Q: What does WC give for BaYPd2Ga2 [P-3m1]?
A: The calculated band gap E_g is 0.0 eV.

Q: What does DFT (r2SCAN) give for tetragonal Cu₂ZnGeTe₄ [#121] (-3% uniaxial strain along [110]) (remark: without LO-TO splitting)?
A: The highest phonon wavenumber at q = 0 (without LO–TO splitting) is 227 cm⁻¹.

Task: estimate the DFT-PBEsol result for monoclinic LaAuS₂ [#11].
Answer: length of lattice vector a 4.446 angstrom, unit-cell parameter b 5.568 angstrom, c lattice constant 10.01 angstrom, crystallographic density D_x 5.475 g/cm3, mean nearest-neighbor separation 2.582 angstrom and β (conventional cell) 101.6 °

Task: estimate the PET-OMAD-S (machine-learned potential) result for SrAuIn [P-1].
Answer: highest Gamma-point phonon wavenumber of the calculated cell 143.9 cm⁻¹

Q: What does mTASK give for In3Ga3SbAs5 [Pmm2]?
A: The direction-averaged hole mass m_h (harmonic mean) is 0.093 m0.

Q: What does rMS-RPBEl give for tetragonal HfSb₂ [#129] (+6.75% shear strain between [110] and [001])?
A: The mean density of states in a window of roughly ±0.2 eV centred on E_F is 0.326 states/eV per atom, the strain energy per atom is 9.563 meV/atom and the shear stress τ is 2.080 GPa.

Task: estimate the DFT-PBEsol result for tetragonal HfSiO₄ [#109].
Answer: highest Gamma-point phonon wavenumber of the calculated cell 893.1 cm⁻¹

Q: What does PET-MAD-S 1.6 (machine-learned potential) give for KAgZnSeS [P-1]?
A: The frequency of the lowest Γ-point optical mode (negative values denote imaginary frequencies) is 37.42 cm⁻¹.

Q: What does DFT (r2SCAN) give for cubic Cs₂HgGeCl₆ [#225]?
A: The E_f is -1.4 eV atom⁻¹.

Task: estimate the DFT-PBEsol result for monoclinic Ba₂ZnO₃ [#15].
Answer: low-frequency dielectric constant 20

Q: What does DFT-PBEsol give for tetragonal YCu₅As [#123]?
A: The calculated band gap E_g is 0.0 eV.

Task: estimate the PET-OMAD-S (machine-learned potential) result for Zn3In2O6 [R3m] (+1.5% biaxial strain in the (0001) plane) (remark: without LO-TO splitting).
Answer: highest phonon wavenumber at q = 0 (without LO–TO splitting) 660 cm⁻¹

Task: estimate the evGW0@r2SCAN result for trigonal Sr₂CaS₃ [#164].
Answer: calculated band gap E_g 4.5 eV

Task: estimate the DD-r2SCANH result for AlN (-2.4% biaxial strain in the (11-20) plane, other dimensions held).
Answer: calculated band gap E_g 7.0 eV
When unstrained AlN (hexagonal, P63mc) is measured, the band gap is 6.3 eV.

Task: estimate the HISS result for half-Heusler CoNbSb (on the lattice of CoZnSb).
Answer: near-E_F spin polarization 98.53 % and highest spin moment of any atom 0.855 μB

Q: What does PET-OMAD-S+D3(BJ) (machine-learned potential) give for monoclinic ordered Bi₂Te₂.₂₅S₀.₇₅ [#6]?
A: The E_f is -0.2 eV atom⁻¹.

Q: What does DFT (r2SCAN) give for orthorhombic PdSb₂ [#58] (+2.4% uniaxial strain along [010]) (remark: without LO-TO splitting)?
A: The highest phonon wavenumber at q = 0 (without LO–TO splitting) is 190 cm⁻¹.

Q: What does DFT (r2SCAN) give for orthorhombic Ba₂Ir₂Zn [#71]?
A: The mean density of states in a window of roughly ±0.2 eV centred on E_F is 0.692 states/eV per atom, the free-carrier plasma energy averaged over all directions is 3.397 eV and the directionally averaged resistivity–mean free path product is 21.19 10⁻¹⁶ Ω m².

Q: What does PET-OMat-S (machine-learned potential) give for Li9NS3 [Pm-3m] (remark: without LO-TO splitting)?
A: The highest phonon wavenumber at q = 0 (without LO–TO splitting) is 592 cm⁻¹.

Task: estimate the GFN1-xTB (tight binding) result for tetragonal ordered GaSb₀.₂As₀.₈ [#119].
Answer: frequency of the lowest Γ-point optical mode (negative values denote imaginary frequencies) 31.58 cm⁻¹

Task: estimate the r2SCAN+D3(BJ)-ATM result for triclinic CaZrSiGeO₇ [#1] (remark: doubtful: it includes the strain energy of another functional's geometry).
Answer: formation energy referenced to the C2 phases of CaZrSi₂O₇ and CaZrGe₂O₇ 2.324 meV/atom

Task: estimate the PET-OMat-S (machine-learned potential) result for monoclinic PdPtAuCu₂ [#8].
Answer: mean atomic volume 15 A^3/atom

Task: estimate the DFT (r2SCAN) result for monoclinic CrCuTe₄ [#10] (-3% biaxial strain in the (100) plane).
Answer: length of lattice vector a 5.755 angstrom, unit-cell parameter b 3.850 angstrom, c lattice constant 7.023 angstrom, crystallographic density D_x 6.685 g/cm3, mean nearest-neighbor separation 2.627 angstrom and d_min(Cu–first shell) 2.537 angstrom

Task: estimate the PET-MAD-S 1.6 (machine-learned potential) result for orthorhombic SrAg₂GaGe [#44].
Answer: mean atomic volume 22 A^3/atom